Task: estimate the r2SCAN + T-matrix and Boltzmann transport result for a C dopant on an O site in corundum-type gallium oxide (charge +4, C relaxed off the site, like an interstitial beside a vacancy, no free-carrier scattering, averaged over directions) (remark: this method missed its lab check on dopants that give free carriers; the defect's scattering is probably a little low).
Answer: lattice heat conductivity for 1 × 10¹⁷ defects per cubic centimetre at 300 K 16.3 W/m-K, phonon thermal conductivity at 300 K and a defect density of 1 × 10¹⁸ cm⁻³ 16.2 W/m-K, lattice thermal conductivity κl (300 K, 1e19 defects/cm³) 14.9 W/m-K, lattice contribution to the thermal conductivity at 300 K with 1 × 10²⁰ defects per cm³ 9.98 W/m-K and kL (300 K, defect conc. 1e21 cm⁻³) 4.54 W/m-K

Q: What does PBEsol (partly with r2SCAN force constants) + T-matrix and Boltzmann transport give for a vanadium dopant on a C site in 4H-silicon carbide (4H polytype, quasi-cubic (k) C site, neutral, 3 unpaired electrons, V relaxed off the site, like an interstitial beside a vacancy, 1e20 defects/cm³, averaged over directions) (remark: the same calculation in r2SCAN missed its lab check; leaves out scattering by the defect's spin or reorientation; from a small supercell, whose images affect the defect strongly)?
A: The phonon thermal conductivity at 300 K with mean free paths limited to 20 nm by boundary scattering is 20.7 W/m-K, the phonon thermal conductivity at 300 K with mean free paths limited to 100 nm by boundary scattering is 38.6 W/m-K and the phonon thermal conductivity at 300 K with mean free paths limited to 1000 nm by boundary scattering is 68.2 W/m-K.

Task: estimate the PBEsol (partly with r2SCAN force constants) + T-matrix and Boltzmann transport result for a N dopant on an O site in corundum (alumina) (charge -1, no free-carrier scattering, 1e20 defects/cm³) (remark: the same calculation in r2SCAN missed its lab check on dopants that give free carriers; the defect's scattering is probably a little low).
Answer: phonon thermal conductivity normal to the c-axis at 300 K 34.9 W/m-K and κph(300 K) along c 35.7 W/m-K

Task: estimate the r2SCAN + T-matrix and Boltzmann transport result for the Ga vacancy in wurtzite gallium nitride in P6₃mc (charge -3, no free-carrier scattering, 1e20 defects/cm³, averaged over directions) (remark: this method missed its lab check on dopants that give free carriers; the defect's scattering is probably a little low; a lower structure may have been missed; this charge state may not be the stable one).
Answer: phonon thermal conductivity at 300 K with mean free paths limited to 20 nm by boundary scattering 14.0 W/m-K, phonon thermal conductivity at 300 K with mean free paths limited to 100 nm by boundary scattering 26.9 W/m-K and phonon thermal conductivity at 300 K with mean free paths limited to 1000 nm by boundary scattering 48.0 W/m-K

Task: estimate the HSE06 (partly with r2SCAN force constants) + T-matrix and Boltzmann transport result for O on a lattice site in cubic diamond (carbon) (charge -2, no free-carrier scattering, 1e20 defects/cm³) (remark: the same calculation in r2SCAN missed its lab check on dopants that give free carriers; from a small supercell, whose images affect the defect strongly).
Answer: LTC at 300 K with the defect modelled solely by its mass difference ΔM 2240 W/m-K and lattice thermal conductivity at 300 K with defect scattering from force-constant changes only 778 W/m-K

Task: estimate the r2SCAN + T-matrix and Boltzmann transport result for Sb on Mg's site in MgO in Fm-3m (charge +1, no free-carrier scattering, 1e20 defects/cm³) (remark: this method missed its lab check on dopants that give free carriers; the defect's scattering is probably a little low).
Answer: phonon thermal conductivity at 300 K with mean free paths limited to 20 nm by boundary scattering 15.2 W/m-K, phonon thermal conductivity at 300 K with mean free paths limited to 100 nm by boundary scattering 22.4 W/m-K and phonon thermal conductivity at 300 K with mean free paths limited to 1000 nm by boundary scattering 29.0 W/m-K

Q: What does r2SCAN + T-matrix and Boltzmann transport give for a Ti dopant on an Al site in wurtzite aluminum nitride (charge +1, no free-carrier scattering, averaged over directions) (remark: this method missed its lab check on dopants that give free carriers; the defect's scattering is probably a little low)?
A: The lattice heat conductivity for 1 × 10¹⁷ defects per cubic centimetre at 300 K is 344 W/m-K, the phonon thermal conductivity at 300 K and a defect density of 1 × 10¹⁸ cm⁻³ is 342 W/m-K, the lattice thermal conductivity κl (300 K, 1e19 defects/cm³) is 321 W/m-K, the lattice contribution to the thermal conductivity at 300 K with 1 × 10²⁰ defects per cm³ is 227 W/m-K and the kL (300 K, defect conc. 1e21 cm⁻³) is 97.1 W/m-K.

Q: What does HSE06 (partly with r2SCAN force constants) + T-matrix and Boltzmann transport give for a Ti dopant on a Ga site in rhombohedral indium gallium zinc oxide in R3m (ordered model, charge +1, no free-carrier scattering, 1e20 defects/cm³, averaged over directions) (remark: the same calculation in r2SCAN missed its lab check on dopants that give free carriers; the real, disordered material conducts heat much less well)?
A: The LTC at 300 K with the defect modelled solely by its mass difference ΔM is 25.2 W/m-K.

Task: estimate the r2SCAN + T-matrix and Boltzmann transport result for an Au dopant on a Ga site in ZB gallium arsenide (charge -2, no free-carrier scattering) (remark: this method missed its lab check on dopants that give free carriers; the defect's scattering is probably a little low).
Answer: lattice heat conductivity for 1 × 10¹⁷ defects per cubic centimetre at 300 K 42.3 W/m-K, phonon thermal conductivity at 300 K and a defect density of 1 × 10¹⁸ cm⁻³ 40.9 W/m-K, lattice thermal conductivity κl (300 K, 1e19 defects/cm³) 35.3 W/m-K, lattice contribution to the thermal conductivity at 300 K with 1 × 10²⁰ defects per cm³ 21.4 W/m-K and kL (300 K, defect conc. 1e21 cm⁻³) 8.14 W/m-K